DFT results

Within transition-state theory on rev-vdW-DF2//r2SCAN+rVV10, the reaction [C8H17S]* + Mo(CO)6 → [C8H17S]Mo(CO)5* + CO at a full inhibitor layer of 1-octanethiol (bound by OctSH + OH* → C8H17S* + H2O; 4.5 per nm²) on amorphous Al2O3 film surface with an areal OH density of 7.2/nm² (1.11 nm² slab cell, gas phase at 10 Pa) (remark: not checked against measurements; a higher saddle may lie on the way; an unconfirmed saddle; one patch of a glass that a learned potential made; the slab has a lower form; with estimated vibrations) is found to have an Ea(from adsorbed state, 250 °C) in the Arrhenius rate law of 2.74 eV, a base-10 logarithm of the unimolecular rate constant from the adsorbed state in s⁻¹ at 250 °C of -14.1 and a base-10 logarithm of the reactive sticking coefficient, 250 °C of -28.5.
The reaction Ge-H* + SiMe3(NMe2) → Ge-SiMe3* + HNMe2 (SiMe3(NMe2) = (dimethylamino)trimethylsilane) on Si0.5Ge0.5(100)-(2×1), with one H on each dimer atom (1.22 nm² cell, gas at 10 Pa) was studied in transition-state theory on HSE06-D3(BJ)//r2SCAN+rVV10 (remark: r2SCAN+rVV10 missed its lab check on sticking probabilities; one random arrangement of the alloy), where its Ea(from adsorbed state, 250 °C) in the Arrhenius rate law equals 0.99 eV, its base-10 logarithm of the unimolecular rate constant from the adsorbed state in s⁻¹ at 250 °C equals 1.4, its lg(k_rev/s⁻¹), T = 250 °C equals 0.9 and its base-10 logarithm of the reactive sticking coefficient, 250 °C equals -10.8.